Computed values

At the PBE+D4 level, GaAlIn3Sb5 (Cm) shows a mixing energy relative to GaAl4Sb5 and GaIn4Sb5 in the Imm2 structure of 2.461 meV per atom.